Computed values

Task: estimate the LAK on r2SCAN geometries result for an O atom (neighbours Ga at 1.86 Å (which has 4 O), Ga at 1.95 Å (5 O), In at 2.16 Å (4 O); 3.64 Å from the defect) at interstitial H (charge -1; as H on metal; nearest metals In at 1.7 Å, Zn at 2.7 Å, Zn at 2.9 Å, Ga at 3.3 Å and Ga at 3.8 Å) in amorphous 2:3:1 indium-gallium-zinc oxide (remark: such values missed their lab check; a learned potential made the glass; usually not the lowest form at this charge; includes a lasting rearrangement of the glass).
Answer: C_Q(¹⁷O) 5.95 MHz and asymmetry ηQ of the quadrupole coupling tensor 0.43

Q: What does LAK on r2SCAN geometries give for an O atom (bonded to 1 Ga and 3 Zn; 3.68 Å from the defect) at an O vacancy (charge +2; the missing O was bonded to 2 Ga and 2 Zn; nearest metals Ga at 1.8 Å, Ga at 2.0 Å, Zn at 2.1 Å, Zn at 2.6 Å and Zn at 3.4 Å) in amorphous Ga-Zn oxide (Ga:Zn = 1:1) (remark: such values missed their lab check; a learned potential made the glass)?
A: The C_Q(¹⁷O) is -3.06 MHz.

Q: What does r²SCAN give for an O atom (bonded to 2 In and 2 Ga; 2.62 Å from the defect) at an O vacancy holding one H (charge -1; as H on metal; the missing O was bonded to 2 In, 1 Ga and 1 Zn; nearest metals Ga at 1.9 Å, Zn at 2.1 Å, In at 2.2 Å, In at 2.4 Å and In at 3.6 Å) in amorphous 3:2:1 indium-gallium-zinc oxide (remark: such values missed their lab check; a learned potential made the glass; it may ionize in a larger cell; metals trap two of the electrons, and in HSE06 such forms are almost never as stable as charge +1)?
A: The C_Q(¹⁷O) is -2.00 MHz and the asymmetry ηQ of the quadrupole coupling tensor is 0.29.

Q: What does LAK on r2SCAN geometries give for an O atom (neighbours In at 2.08 Å (which has 5 O), In at 2.12 Å (5 O), In at 2.18 Å (5 O), In at 2.61 Å (6 O); 2.58 Å from the defect) at interstitial H (charge -1; as H on metal; nearest metals In at 1.9 Å, In at 1.9 Å, Ga at 2.3 Å, In at 3.2 Å and Ga at 3.3 Å) in amorphous In-Ga oxide (In:Ga = 2:1) (remark: such values missed their lab check; a learned potential made the glass; usually not the lowest form at this charge)?
A: The C_Q(¹⁷O) is 3.42 MHz and the asymmetry ηQ of the quadrupole coupling tensor is 0.68.

Q: What does LAK on r2SCAN geometries give for an O atom (bonded to 3 Ga; 3.46 Å from the defect) at an O vacancy (charge 0; the missing O was bonded to 3 Ga; nearest metals Ga at 1.6 Å, Ga at 1.7 Å, Ga at 2.1 Å, Zn at 2.8 Å and Ga at 3.0 Å) in amorphous Ga-Zn-O with Ga:Zn = 5:1 (remark: such values missed their lab check; a learned potential made the glass)?
A: The C_Q(¹⁷O) is 4.03 MHz.

Task: estimate the LAK on r2SCAN geometries result for an O atom (bonded to 2 Ga and 1 Zn at 1.86 to 1.99 Å) in amorphous Ga-Zn-O with Ga:Zn = 2:1 (melt-quench model no. 5, without defects) (remark: such values missed their lab check; a learned potential made the glass).
Answer: C_Q(¹⁷O) 3.21 MHz

Q: What does LAK on r2SCAN geometries give for an O atom (bonded to 1 In and 3 Ga at 1.89 to 2.20 Å) in amorphous In-Ga-O with In:Ga = 1:5 (melt-quench model no. 4, without defects) (remark: such values missed their lab check; a learned potential made the glass)?
A: The C_Q(¹⁷O) is 3.50 MHz.